Calculated properties

| formula | symmetry | case | method | instantaneous local moment (DFT+DMFT) [μB] |
|---|---|---|---|---|
| Al8 Fe4 La1 | P1, #1 | double counting: fixed, kelvin: 600 | PBEsol+DMFT at 600 K with a fixed double counting, paramagnetic | 2.37 |